DFT results

ordinary carbon-carbon bond near the boundary between SiO2 and the polar faces of the 4H polytype of SiC (model 4), 1.1 Å into the 4H-SiC from interface 1, the Si face, (0001), of 4H-SiC against SiO2, at a site bonded to 1 C + 3 Si by r²SCAN (remark: one site in one model; a metastable level in HSE06; the defect moves or rebonds away from this site; the same calculation in HSE06 missed its lab check) -> transition level above valence band of 4H-SiC (+2/+1) 0.67 eV
InGaZnO4 with an amorphous structure, In atom (neighbours O at 2.07, 2.16, 2.21 and 2.21 Å; nearest metal In at 3.08 Å; 1.99 Å from the defect) with the most spin in its sphere at an O vacancy (charge +1; the missing O was bonded to 3 In and 1 Ga; nearest metals In at 2.0 Å, In at 2.1 Å, In at 2.4 Å, Ga at 2.4 Å and Ga at 2.9 Å) by HSE06 on r²SCAN geometries (remark: a learned potential made the glass; this form is never the stable one in HSE06) -> net s spin on the atom (in its PAW sphere) 0.163 electrons, net p spin on the atom (in its PAW sphere) 0.093 electrons, net d spin on the atom (in its PAW sphere) 0.007 electrons
cubic SrTiO3 in Pm-3m, interstitial Si by DD-RSH-CAM + a hydrogenic model with r²SCAN's band mass (remark: a lower state may be missing; this method missed its lab check) -> transition level above valence band (+4/+3) 4.25 eV, transition level below conduction band (+4/+3) 0.02 eV, transition level above valence band (+3/+2) 4.27 eV, transition level below conduction band (+3/+2) 0.00 eV, transition level above valence band (+2/+1) 4.27 eV, transition level below conduction band (+2/+1) 0.00 eV
zirconium dodecaboride in Fm-3m, cubic, r2SCAN structure by LAK + Boltzmann transport with a constant mean free path (remark: the same calculation in r2SCAN missed its lab check) -> ordinary weak-field Hall coefficient at 295 K (negative if electron-like) -2.30 ×10⁻¹⁰ m³/C
Sr3Tl5 in Cmcm, orthorhombic, r2SCAN structure, axes b < a < c by r²SCAN + Boltzmann transport with a constant mean free path (remark: this method missed its lab check) -> apparent carrier density from the size of the mean Hall coefficient at 295 K 2.12 ×10²² cm⁻³, Hall mobility at 295 K per nm of mean free path 0.971 cm²/(V s)
diamond cubic Si in Fd-3m, Al on Si's site next to a vacancy of Si, charge 0, spin 1/2, about C2h symmetry, nucleus: Si with 3 Si at 2.35 to 2.40 Å and 1 Al at 2.78 Å, 3.69 Å from the atom with the most spin, mean of 4 alike by HSE06 (remark: sensitive to the k-mesh; rough, as it's sensitive to the k-mesh; the isotropic part lacks core polarization) -> principal ²⁹Si hyperfine value (smallest in size) -38.0 MHz, principal ²⁹Si hyperfine value (middle in size) -38.8 MHz, principal ²⁹Si hyperfine value (largest in size) -58.1 MHz
Hf(OEt)4 adsorbed on bare Cu(111), coverage 0.67 per nm², intact by rev-vdW-DF2 (remark: the same calculation in r2SCAN+rVV10 missed its lab check; counts from the monomer, though the vapour can be largely dimers) -> adsorption energy (negative if bound) -1.30 eV
fragmentation of SBr into sulfur and bromine atoms in the vapor phase by B2GP-PLYP-D3(BJ)//ωB97X-D3(BJ) (remark: not checked against measurements) -> bond dissociation energy at 0 K 2.40 eV